CCSD(T)//PBE0-D3(BJ) run on the gas-phase reaction GaMe2(NMe2) → GaMe2 + NMe2 (remark: not checked against measurements) finished: bond dissociation enthalpy, ΔH_298 = 347.7 kJ mol⁻¹
scalar-relativistic r2SCAN run on two-atom system of uncharged He and Pt in free space, lowest electronic state found, relative to the separated-atom limit (remark: not checked against measurements; lacks spin-orbit coupling, which matters here) finished: pair interaction energy at an interatomic distance of 1.2 Å = 4.896 eV, pair interaction energy at an interatomic distance of 1.3 Å = 2.702 eV, pair interaction energy at an interatomic distance of 1.4 Å = 1.525 eV, pair interaction energy at an interatomic distance of 1.5 Å = 0.936 eV, pair interaction energy at an interatomic distance of 1.6 Å = 0.675 eV, pair interaction energy at an interatomic distance of 1.8 Å = 0.535 eV
DFT (r2SCAN) run on Si(100)-(2×1), with one NH2 and one H on each dimer, and every NH2 on the same side of the row, recoil ejection of Si(NH2) from the surface, kick along the outward normal to the group Si(NH2) as a whole, which has 3 Si-Si bonds to the surface and whose Si lies 2.25 Å below the highest atom, 1.18 nm² cell at 0 K (remark: on a coarse k-mesh that may miss the band edges) finished: calculated slab band gap before the recoil = 1.55 eV
rev-vdW-DF2 run on H-transfer step from adsorbed CHCOH to the Ru(10-15) surface, CHCOH* → CCOH* + H* (remark: not checked against measurements) finished: surface reaction energy ΔE, each adsorbate in its own cell = -0.48 eV
rev-vdW-DF2 run on Te on S's site in free-standing monolayer 1T-HfS2 (remark: depends on the cell's size; one charge is never the lowest in HSE06 (negative U); such values missed their lab check) finished: (0/+) charge transition level above the VBM = -0.08 eV, (0/+) charge transition level below the CBM = 1.30 eV, vacuum-aligned ε(+1/0) = -6.59 eV
ωB97M-V/C-PCM//B3LYP-D4 run on aqueous-phase silicon–nitrogen bond hydrolysis assisted by HF in silicon nitride modeled as the Si(NHSiH3)2(OH)-NHSiH3 cluster, 1 M etchant, 3 more waters treated explicitly, associative channel (remark: this method missed its lab check; in ωB97M-V/SMD it lies below a neighboring minimum, so is no barrier from that side) finished: ΔG(separated reactants → TS2) for Si–N bond cleavage with transfer of hydrogen at 25 °C = 42.0 kJ mol⁻¹
r2SCAN+rVV10 run on tetragonal (P42/nmc) HfO2 with uncompensated vacancies on 6.25% of the O sites, stress-free, Hf32O60 cell (remark: not checked against measurements; the tetragonal cell is distorted, and is tetragonal only on average) finished: Hill-averaged bulk modulus = 193 GPa, arithmetic mean of the Voigt and Reuss shear moduli = 51 GPa
rev-vdW-DF2 run on step in which adsorbed Al(C2H5)3F and adsorbed RuF4 react to give adsorbed Al(C2H5)2F and adsorbed Ru(C2H5)F4 on Al-terminated RuAl(100) (remark: the barrier may be too low, as DFT didn't follow the whole path) finished: r(Al···C) of the scissile bond in the transition structure = 2.28 Å, forming C-Ru bond distance at the TS = 2.41 Å, absolute value of the transition-state imaginary frequency, frozen slab = 441 1/cm, net charge on the adsorbate at the saddle point (Bader partitioning) = -3.33 e, ZPE correction to E_a,fwd = 0.00 eV
DFT (r2SCAN) run on interstitial hydrogen near the interfaces of Si3N4 with the two polar faces of Al0.25Ga0.75N, 5.8 Å into the Al0.25Ga0.75N from interface 2, the N face, (000-1), of Al0.25Ga0.75N against Si3N4, bonded to 1 N at charge +1, bonded to 3 Al at charge -1, Fermi level at the VBM of Al0.25Ga0.75N, against H2 molecules (remark: one site in one model; its depth differs with its charge; not checked against measurements) finished: E^f (q = -1) = 4.18 eV
rev-vdW-DF2//r2SCAN+rVV10 run on fluorinated m-HfO2(-111) with 18.3 F/nm², reaction Hf(Me2amd)3* + F* → Hf vacancy + HfF(Me2amd)3(g) (Me2amd = N,N'-dimethylacetamidinate) at a top Hf atom (originally bonded to already come out onto the surface, 6.3 Å from its site, and has 6 F), 1.31 nm² cell of a rebuilt version of the surface (remark: not checked against measurements; the surface has many rebuilt forms, and lower ones may exist; the surface is metastable, as it has a lower form) finished: E_des of the etch product = 3.42 eV
HSE06 ΔSCF on r2SCAN+rVV10 geometries run on amorphous InGaZnO4 with 6.9 OH per nm², Si atom (in C6H18N3Si; bonded to 3 N, and to O of the surface) of reacted SiH(NMe2)3 (split into C6H18N3Si (on O) and H (on Ga)), coverage 0.86 per nm² (remark: its lab check passed, but had no case like this; one small patch, and a learned potential made the glass; the surface is metastable, as it has a lower form; other products may be lower) finished: BE(Si 2p3/2) relative to E_vac of the surface prior to adsorption (single-line experimental calibration) = 106.48 eV
harmonic transition-state theory on optB88-vdW//rev-vdW-DF2 run on the reaction Rh(EtCp)(CO)2* + O* → Rh(CO)2* + cyclo[C(CH2CH3)(O)CHCHCHCH]* on Rh(111) (remark: the same calculation in rev-vdW-DF2 missed its lab check on barriers; the saddle is only one stage's, and another may be higher; DFT didn't follow the whole path) finished: log10 of the forward rate constant in s⁻¹ at 200 °C, per site at unit coverages = -7.3, log10 of the forward rate constant in s⁻¹ at 300 °C, per site at unit coverages = -4.0, log10 of the forward rate constant in s⁻¹ at 400 °C, per site at unit coverages = -1.7, log₁₀(k_−1/s⁻¹), reverse step, per site with θ = 1 for each reacting adsorbate, T = 300 °C = 0.5
rev-vdW-DF2//r2SCAN+rVV10 run on SiCl4 adsorbed on monolayer MoS2 (freestanding), molecular adsorption, coverage 0.72 nm⁻² (remark: not checked against measurements) finished: E_slab+ads − E_slab − E_ads,free = -0.37 eV
HSE06 (partly with r2SCAN force constants) + T-matrix and Boltzmann transport run on 3C-silicon carbide, Zr_{C}, net charge +2, off-centre Zr in the optimised geometry, akin to an interstitial with an adjacent vacancy, scattering by mobile carriers omitted (remark: the same calculation in r2SCAN missed its lab check on dopants that give free carriers; the defect's scattering is probably a little low; may not be converged in the phonon mesh; from a small supercell, whose images affect the defect strongly) finished: defect concentration for a 10% reduction in lattice thermal conductivity at room temperature = 1.2e+18 cm^-3, defect concentration for a 50% reduction in lattice thermal conductivity at room temperature = 2.4e+19 cm^-3
DD-PBE0 run on Cl-doped amorphous In-Zn-O (one Cl_O, In:Zn = 1:5), O site with original O–Zn bond lengths of 1.94, 1.94, 2.03 and 2.14 Å, E_F at the CBM, referenced to ½Cl2 and ½O2 (remark: a learned potential made the glass; not checked against measurements; one site in one model; includes a lasting rearrangement of the glass) finished: defect formation energy E^f[X^q] for q = -1 = 3.00 eV
HSE06 on r2SCAN geometries run on amorphous indium-gallium oxide (3:1 In:Ga), Ga atom (bonded to 4 O; 3.24 Å from the defect) at an O vacancy holding one H (charge +1; as H on metal; the missing O was bonded to 1 In and 2 Ga; nearest metals Ga at 1.8 Å, Ga at 2.2 Å, In at 2.3 Å, In at 3.2 Å and Ga at 3.2 Å) (remark: such values missed their lab check; a learned potential made the glass) finished: C_Q (e²qQ/h) of ⁷¹Ga = 21.0 MHz
DFT (r2SCAN) run on amorphous In-Ga-Zn-O (In:Ga:Zn = 3:2:1), Zn atom (bonded to 4 O; 3.94 Å from the defect) at interstitial H (charge -1; as a hydroxyl; nearest metals Zn at 2.3 Å, In at 2.5 Å, Ga at 2.6 Å, In at 2.8 Å and In at 3.4 Å) (remark: not checked against measurements; a learned potential made the glass; it may ionize in a larger cell; metals trap two of the electrons, and in HSE06 such forms are almost never as stable as charge +1; without the cell's charged background, about 0.2 eV higher per unit of positive charge; with the core hole its sign may differ) finished: initial-state Zn 1s core-level binding energy shift relative to the Zn average in the defect-free film = 0.33 eV, initial-state ΔBE(Zn 1s) vs. the same atom without the defect = 0.05 eV
r2SCAN+rVV10 with PBEsol's Born charges and ε∞ run on perovskite (CaTiO3)_8 cell with 1 H inserted interstitially and Al occupying 1 of the Ti positions, most favorable arrangement found, cell and ions relaxed, space group P1, pseudo-cubic axes with a ≤ b ≤ c, monodomain fixed-strain response at 0 K (remark: this method missed its lab check; the cell is polar, so this may be a frozen ferroelectric's response; r2SCAN+rVV10 overestimates undoped CaTiO3's permittivity) finished: mean static relative permittivity = 137, a-axis static dielectric constant = 92.5, static relative permittivity along the b axis = 154, static ε_r along c = 165
transition-state theory on rev-vdW-DF2//r2SCAN+rVV10 run on amorphous Ta2O5 with 4.7 OH per nm², reaction [C6H6N]* + Ru(tmm)(CO)3 → [C6H6N]Ru(tmm)(CO)2* + CO (Ru(tmm)(CO)3 = tricarbonyl(trimethylenemethane)ruthenium) at a full inhibitor layer of aniline (bound by aniline + OH* → C6H6N* + H2O; 3.9 per nm²), less one molecule per cell,, 1.27 nm² cell, gas at 10 Pa (remark: not checked against measurements; from a constrained structure, not a true saddle; one patch of a glass that a learned potential made; the slab has a lower form; with estimated vibrations) finished: log10[k(250 °C)/s⁻¹] for the adsorbed precursor state reacting = -10.8
transition-state theory with Eckart tunneling on PBE0-D3(BJ)//ωB97X-D3(BJ) run on gas-phase reaction Si(CH3)3(OCH3) + cyclo[NHSiH2NHSiH2] → Si(CH3)3(cyclo[NSiH2NHSiH2]) + CH3OH, second reactant: a molecular model of a silazane ring of two Si; surface modeled: silicon nitride (remark: not checked against measurements; a structure keeps a stray imaginary mode) finished: log10 of the high-pressure-limit rate constant (cm³ molecule⁻¹ s⁻¹) at 100 °C = -34.9, log10 of the high-pressure-limit rate constant (cm³ molecule⁻¹ s⁻¹) at 200 °C = -30.9, log10 of the high-pressure-limit rate constant (cm³ molecule⁻¹ s⁻¹) at 300 °C = -28.2, log10 of the high-pressure-limit rate constant (cm³ molecule⁻¹ s⁻¹) at 400 °C = -26.3
ωB97M-V//ωB97X-D3(BJ) run on gas-phase dissociative ionization e⁻ + GaPhCl2 → GaCl2⁺ + Ph + 2 e⁻ (remark: not checked against measurements) finished: 0 K thermochemical threshold energy = 11.80 eV
r2SCAN on r2SCAN+rVV10 geometries run on bare Ge(100), with buckled dimers (p(2×2)), N atom (in F2N; bonded to 2 F, and to Ge of the surface) of reacted NF3 (split into F2N (on Ge) and F (on Ge)), coverage 0.78 per nm² (remark: other products may be lower) finished: initial-state Bader charge of N (no core hole) = 0.15 e
r2SCAN+rVV10 run on rearranged form of α-cristobalite SiO2(101) with NH2, after replacing 3.7 NH2 per nm² by Cl, surface area of 1.63 nm² per cell (remark: from a provisional projection; the surface is metastable, as it has a lower form) finished: mean ICOHP of the intact Si–O back bonds before modification, for surface Si bonded to 1 Cl of the added atoms = -8.89 eV, mean ICOHP of the intact Si–O back bonds after modification, for surface Si bonded to 1 added Cl = -8.89 eV
PBEsol + Landauer transport run on (11-22)[1-100] symmetric tilt grain boundary in AlB2-type TiB2 (remark: the same calculation in r2SCAN missed its lab check on pure metals' clean boundaries) finished: area-specific resistance = 4.34 fΩ m², mean electron reflection probability = 58.3 %, G/A (Landauer) = 0.1342 ×10¹⁵ S/m²